Computed values

PBE0-D3(BJ)/SMD//B3LYP-D4 predicts that aqueous-phase W–O bond scission via O-attack of NH2OH on the WO3 model cluster WO2(OH)-OWO2OH (3 additional explicit H₂O, etchant at 1 mol L⁻¹, path starting with binding of the new group at the metal center) (remark: this method missed its lab check; the metal has fewer neighbors than in many solids, so may react far more easily than its film; the metal may hold too few waters; ωB97M-V's barriers on metals are below measured ones; forms with a further bridge, which can be much lower, were left out) has a Gibbs free energy barrier at 25 °C (largest rise from the reactants or any preceding minimum) of 39.5 kJ/mol and a log10(k_Eyring/s⁻¹) per bond at 25 °C with 1 mol/L etchant of 5.9. HSE06 predicts that titanium substituting for zirconium (Ti_Zr) in monoclinic ZrO2 (P21/c) (total magnetic moment 1 μB for q = -1 and 2 μB for q = -2) (remark: from an extrapolated curve; such barriers missed their lab check, and real ones can be far lower) has an electron capture barrier from Marcus theory (initial charge state -1) of 0.13 eV. r2SCAN predicts that O-substituted wurtzite Al0.75Sc0.25N (anion-site fraction 6.25%) with compensating cation vacancies (cation-site fraction 2.08%) ((0001) film, +3% biaxial strain, Al35Sc12N45O3 SQS cell, homogeneous polarization switching via the h-BN-like structure) (remark: the same calculation in r2SCAN+rVV10 missed its lab check; real films switch at far lower fields) has an intrinsic coercive field for forward switching, from the steepest slope of the energy path of 15.4 MV/cm and an intrinsic E_c from the steepest slope of the path (backward) of 13.9 MV/cm. r2SCAN predicts that a Ga atom (bonded to 4 O; 3.47 Å from the defect) at an O vacancy holding one H (charge -1; as H on metal; the missing O was bonded to 3 Ga; nearest metals Ga at 1.4 Å, Ga at 1.9 Å, Ga at 2.0 Å, Ga at 3.2 Å and Ga at 3.5 Å) in amorphous oxide of In and Ga in the atomic ratio 1:5 (remark: such values missed their lab check; a learned potential made the glass; metals trap two of the electrons, and in HSE06 such forms are almost never as stable as charge +1) has a nuclear quadrupole coupling constant C_Q of ⁷¹Ga of -19.1 MHz and an asymmetry parameter of the nuclear quadrupole interaction of 0.74. r2SCAN+rVV10//rev-vdW-DF2 gives the reaction Sc(Me-amd)Cp2* → Sc(CH3NC(CH3)NCH2)Cp2* + H* on Al/Sc-terminated Al3Sc(111) precovered with 6.9 CH3 per nm² (2.03 nm² cell, Me-amd: N,N'-dimethylacetamidinate) (remark: the same calculation in rev-vdW-DF2 missed its lab check on clean surfaces' barriers) a reaction barrier measured from the adsorbed reactant of 1.86 eV and an apparent activation energy relative to the gas-phase reactant of 1.14 eV. G0W0@ωB97X-D3(BJ)//ωB97X-D3(BJ) predicts that gaseous MoBr2(CO)3 (name: dibromotricarbonylmolybdenum) (remark: not checked against measurements; a ground state's spin is unsure) has a binding energy of occupied level 13, counted from the highest, with levels of like energy grouped of 19.4 eV, a binding energy of occupied level 14, counted from the highest, with levels of like energy grouped of 19.9 eV, a binding energy of occupied level 15, counted from the highest, with levels of like energy grouped of 23.7 eV and a binding energy of occupied level 16, counted from the highest, with levels of like energy grouped of 35.5 eV. r2SCAN predicts that an interstitial hydrogen atom (H_i) in α-quartz GeO2 (total magnetic moment 0 μB for q = +1 and 1 μB for q = 0) (remark: one charge is never the lowest (negative U); such barriers missed their lab check, and real ones can be far lower) has a classical hole capture barrier at charge 0 from the configuration coordinate diagram of 0.77 eV. LDA gives a bilayer of GaSe-type GaInS2 (S-Ga-In-S from the bottom) on PtSe2 midway between AbC AbbA and AbC BccB stacking (sites lettered from the bottom, anions in capitals, strained to a common lattice) (remark: not checked against measurements) an energy relative to AbC AbbA stacking of 32.00 meV per unit cell, a distance from the top atomic plane of the lower layer to the bottom atomic plane of the upper layer of 3.040 angstrom and an electrostatic potential offset between vacuum plateaus (top minus bottom) of -276.0 mV. HSE06 predicts that the aluminum-fluorine pair (Al_Si–F_i) in 4H-SiC (P63mc) (charge-state-specific ground-state geometry) (remark: not checked against measurements) has a change in defect formation energy at -1.5% volumetric strain under hydrostatic deformation, charge state 0 of 278 meV, a change in defect formation energy at +1.5% volumetric strain under hydrostatic deformation, charge state 0 of -272 meV, a change in defect formation energy at -2% biaxial strain in the (001) plane for charge state 0 of 364 meV, a change in defect formation energy at +2% biaxial strain in the (001) plane for charge state 0 of -364 meV, a formation energy at -1% strain under [100] uniaxial stress relative to the unstrained crystal, charge state 0, energetically most favourable orientation of 67 meV and a formation energy at +1% strain under [100] uniaxial stress relative to the unstrained crystal, charge state 0, energetically most favourable orientation of -76 meV. r2SCAN gives an interstitial bromine atom (Br_i) in CoSi (P213) (1 bar Br2 atmosphere, in the absence of compound formation) (remark: not checked against measurements; the small cell strains the interstitial, raising its energy) a base-10 logarithm of the solid solubility of bromine at 100 °C in atoms per matrix atom of -155.5, a base-10 logarithm of the solid solubility of bromine at 400 °C in atoms per matrix atom of -88.3 and a base-10 logarithm of the solid solubility of bromine at 800 °C in atoms per matrix atom of -57.2. r2SCAN with HSE06 band edges gives ruthenium substituting for silicon (Ru_Si) in Si2CN4 (Aea2) (remark: such peaks were too low in GaN) a PL band maximum ħω_max for radiative capture of a VBM hole in charge state -1 of 1.92 eV. r2SCAN predicts that the indium-vacancy pair (In_Zn–V_Se) in zinc-blende ZnSe (charge -1, atom: Se with 3 Zn at 2.44 to 2.45 Å and 1 In at 2.79 Å, 2.5 Å from the defect) has a ground-state Bader charge of Se of -0.83 e and a shift in the QTAIM atomic charge of Se from its value in the defect-free crystal of -0.03 e. r2SCAN predicts that 3C-SiC (F-43m) with Se on 3.12% of the Si sites (1.5×10²¹ cm⁻³) (periodic array of neutral dopants, at the undoped r2SCAN lattice, second-lowest competing form, site symmetry 3m) (remark: not checked against measurements) has an energy relative to the preferred configuration with -43m site symmetry of 0.06 eV, an average Se nearest-neighbor distance of 2.072 angstrom, a min. NN distance of Se of 1.949 angstrom, a maximum nearest-neighbor (NN) distance d_max of Se of 2.440 angstrom and a Se off-centering distance of 0.49 angstrom. ωB97M-V//r2SCAN+rVV10 gives the reaction Sc* + 3 F* + Hacnac(g) → Sc vacancy + ScF2(acnac)(g) + HF(g) (acnac = 4-iminopent-2-en-2-olate) at a top Sc atom (originally bonded to 5 F) on ScF3(100) surface at its five-coordinated site (cell area 1.62 nm²) (remark: r2SCAN+rVV10 missed its lab check on which materials etch; includes a rearrangement of the surface; the vacancy's form may be peculiar to r2SCAN+rVV10) a net reaction energy per atom removed of 4.80 eV. r2SCAN gives the recoil ejection of HfF from the surface of monoclinic HfO2(-111) with a hydroxylated surface of 2.3 μ1-OH and 2.3 bridging OH per nm², in which 3.1 OH per nm² were replaced by F (outward normal recoil direction for the entire HfF unit, held by 5 Hf-O and 1 Hf-F bonds to the surface, Hf 1.85 Å below the uppermost atom, 1.31 nm² slab at 0 K) an avg. Bader charge (bonded O neighbors, pre-kick) of -1.31 e. r2SCAN+rVV10 gives initially clean Ir(100) after adsorption of 10.2 I atoms per nm² (cell area 1.18 nm²) (remark: a rebuilt layer, which a real surface needn't reach; this method missed its lab check on level shifts) an electron work function of 6.00 eV and a work function change relative to the unmodified surface of 0.27 eV. HSE06 on r2SCAN geometries predicts that an In atom (bonded to 4 O; 3.67 Å from the defect) at an O vacancy (charge 0; the missing O was bonded to 3 In and 1 Ga; nearest metals In at 1.7 Å, In at 2.0 Å, Ga at 2.4 Å, In at 2.7 Å and In at 3.6 Å) in amorphous oxide of In and Ga in the atomic ratio 3:1 (remark: such values missed their lab check, which had only other elements; a learned potential made the glass) has a quadrupole coupling constant C_Q of ¹¹⁵In of 210 MHz. r2SCAN with HSE06 band edges gives tantalum substituting for gallium (Ta_Ga) in luzonite Ga0.75Al0.25As (ordered alloy) (remark: such peaks were too low in GaN) a luminescence peak if a centre of charge +1 captures an electron radiatively of 0.86 eV. r2SCAN+rVV10//rev-vdW-DF2 gives adsorbed Mo(PF3)5 on Mo(110) with preadsorbed I at 3.4 atoms/nm² (A = 1.75 nm²) (remark: the same calculation in rev-vdW-DF2 missed its lab check on clean surfaces; an adsorbed state may be short-lived) a formation energy w.r.t. Mo(s) + HF(g) + PH3(g) + H2(g) of -12.85 eV. r2SCAN-D4//rev-vdW-DF2 gives solid Fe(C5H4SiMe3)2 (C5H4SiMe3 has SMILES C[Si](C)(C)c1cc[cH-]c1) (molecular crystal, space group P21/c, Z = 2 in the primitive cell) (remark: the same calculation in rev-vdW-DF2 missed its lab check on differences between like compounds; melting and decomposition are ignored; this method overstates metal-organics' vapor pressures, on average over tenfold) a common logarithm of the equilibrium vapor pressure in Pa at 25 °C of 0.8, a common logarithm of the equilibrium vapor pressure in Pa at 50 °C of 2.1, a common logarithm of the equilibrium vapor pressure in Pa at 100 °C of 4.2, a common logarithm of the equilibrium vapor pressure in Pa at 150 °C of 5.8 and a sublimation point at 1 Torr of 323 K. LAK with a full core hole on r2SCAN geometries gives an O atom (neighbours Ga at 1.81 Å (which has 4 O), Zn at 1.94 Å (5 O), Zn at 1.99 Å (3 O); 2.85 Å from the defect) at an O vacancy (charge 0; the missing O was bonded to 1 In, 1 Ga and 1 Zn; nearest metals In at 1.7 Å, Zn at 2.0 Å, Ga at 2.1 Å, Zn at 2.8 Å and Ga at 3.1 Å) in a-InGaZnO4 cooled at a rate of 3 × 10¹² K/s (convolved with a 1 eV broadening function, energies calibrated on the observed peak of ZnO) (remark: such values missed their lab check; a learned potential made the glass; it may ionize in a larger cell) an oxygen K-edge XAS onset (0.25 Mb cross-section threshold) of 531.49 eV, an intensity-weighted mean energy of the O K-edge absorption (528–548 eV) of 538.54 eV, an oxygen K-edge absorption peak energy (1st of 3 peaks) of 535.1 eV, an energy of the 2nd of 3 peaks in the O K-edge XANES of 540.5 eV and a position of the 3rd of 3 oxygen K-edge X-ray absorption peaks of 542.6 eV. DLPNO-CCSD(T)/CBS//B3LYP-D4 plus ωB97M-V/SMD solvation predicts that H3O⁺-mediated Si–O bond hydrolysis in Si(OSiH3)(OH)2–OSiH3 (SiO2 cluster model) in aqueous solution (cluster-continuum, 1 added explicit waters, etchant at 1 M, addition–elimination via an adduct) (remark: this method missed its lab check; in ωB97M-V/SMD it lies below a neighboring minimum, so is no barrier from that side; with so few waters the separated reactants lie too high, so the etchant seems too reactive) has a Gibbs free energy difference ΔG at 25 °C of transition state 1 (Si-O formation accompanied by H transfer) with respect to the sum of the isolated reactants of 80.0 kJ/mol. transition-state theory with Eckart tunneling on PBE0-D3(BJ)//ωB97X-D3(BJ) gives the gas-phase abstraction Ga(C2H5)3 + CH3 → Ga(CH3CH)(C2H5)2 + CH4 a decadic logarithm of the reaction rate constant in cm³ per molecule per second at 100 °C in the high-pressure limit of -15.3, a decadic logarithm of the reaction rate constant in cm³ per molecule per second at 200 °C in the high-pressure limit of -14.8, a decadic logarithm of the reaction rate constant in cm³ per molecule per second at 300 °C in the high-pressure limit of -14.4 and a decadic logarithm of the reaction rate constant in cm³ per molecule per second at 400 °C in the high-pressure limit of -14.0. LAK on r2SCAN geometries predicts that a Ga atom (with a share of the trapped electrons; neighbours O at 1.89, 1.89 and 2.01 Å; nearest metal Ga at 2.53 Å; 1.37 Å from the defect) at an O vacancy (charge 0; the missing O was bonded to 3 Ga; nearest metals Ga at 1.4 Å, Ga at 1.5 Å, Ga at 2.3 Å, Ga at 3.3 Å and Ga at 3.3 Å) in Ga2O3 (amorphous) (remark: such values missed their lab check; a learned potential made the glass; the sign means little, as η is near 1) has a nuclear quadrupole coupling constant C_Q of ⁷¹Ga of -25.5 MHz and an asymmetry parameter of the nuclear quadrupole interaction of 0.86. rev-vdW-DF2 gives the elementary step Ta(CH3)3Cl2* ⟶ Ta(CH3)2Cl2* + CH3* on TaSi2(10-12) (Si termination) precovered with 3.9 N(CH3)2/nm² (A = 1.53 nm²) (remark: this method missed its lab check on clean surfaces' barriers; the layer rearranges into a higher form than its reference, and a lower one may exist; getting through the layer probably has a higher barrier) a reaction barrier measured from the adsorbed reactant of 2.21 eV and an apparent activation energy relative to the gas-phase reactant of 1.73 eV. r2SCAN on r2SCAN+rVV10 geometries gives one Xe atom in SiO2 glass of ordinary density modelled by the bond-switching method (lowest-energy site in one cell, centered 2.8 Å from the nearest atom of the pristine glass, shortest contact Xe–O 3.04 Å) (remark: not checked against measurements; the glass is a bond-switching model) a dissolution energy (referenced to the free gas, negative if favorable) of 0.41 eV. ωB97M-V//ωB97X-D3(BJ) predicts that the pre-reaction complex of the gas-phase protolysis PtF6 + H2O2 → Pt(OOH)F5 + HF (triplet state) (remark: not checked against measurements; strong spin-orbit coupling is left out) has an enthalpy relative to the separated reactants at 298 K of -244.5 kJ/mol. DD-r2SCAN predicts that interstitial oxygen (O_i) in rutile SnO2 (total magnetic moment 1 μB for q = +1 and 0 μB for q = 0) (remark: such values missed their lab check) has a relaxation energy in charge state +1, from the equilibrium geometry of charge state 0 of 1.48 eV, a Huang–Rhys factor in charge state +1, starting from the geometry of charge state 0 of 56, a ħω_eff, charge state q = +1, along the +1/0 configuration coordinate of 23 meV, a relaxation energy in charge state 0, from the equilibrium geometry of charge state +1 of 1.79 eV, a Huang–Rhys factor in charge state 0, starting from the geometry of charge state +1 of 55 and a ħω_eff, charge state q = 0, along the +1/0 configuration coordinate of 30 meV. HSE06 on r2SCAN geometries predicts that a Zn atom (bonded to 4 O; to 5 O without the defect; 3.13 Å from the defect) at interstitial H (charge +1; as a hydroxyl; nearest metals Ga at 2.4 Å, Zn at 2.6 Å, Zn at 2.6 Å, Ga at 2.8 Å and Zn at 3.1 Å) in amorphous oxide with a metal composition of In:Ga:Zn = 1:3:6 (remark: such values missed their lab check; a learned potential made the glass) has a ⁶⁷Zn quadrupolar coupling constant C_Q of 15.7 MHz. transition-state theory with Eckart tunneling on PBE0-D3(BJ)//ωB97X-D3(BJ) predicts that the gas-phase ligand exchange W(CH3)6 + SiH3N(CH3)2 → W(N(CH3)2)(CH3)5 + SiH3CH3 (remark: not checked against measurements) has a decadic logarithm of the reaction rate constant in cm³ per molecule per second at 100 °C in the high-pressure limit of -39.6, a decadic logarithm of the reaction rate constant in cm³ per molecule per second at 200 °C in the high-pressure limit of -35.2, a decadic logarithm of the reaction rate constant in cm³ per molecule per second at 300 °C in the high-pressure limit of -32.2 and a decadic logarithm of the reaction rate constant in cm³ per molecule per second at 400 °C in the high-pressure limit of -30.2. r2SCAN gives ZnS (P63mc) (wurtzite structure, in shear on (0001) along [1-100], other stresses relaxed) a minimum Zn–S distance at maximum stress among atoms that are neighbors in the unstrained crystal of 2.3 angstrom and a longest Zn-S distance at maximum stress among pairs that are neighbours in the undeformed lattice of 2.49 angstrom. RPBE predicts that a near-interface O vacancy in HfO2/SiO2/strained Si0.75Ge0.25(001) (in-plane lattice constant of Si) (2.6 Å into the amorphous SiO2 from interface 1, the upper (001) face of Si0.75Ge0.25 against SiO2, total charge 0, reaction: among the atoms of Si-Si + HF, a step that breaks F-H and forms Hf-O, O-Hf, Si-H and Si-F) (remark: one path at one site in one model; the reactants have a lower arrangement; not checked against measurements) has a reaction energy, ΔE of -3.54 eV.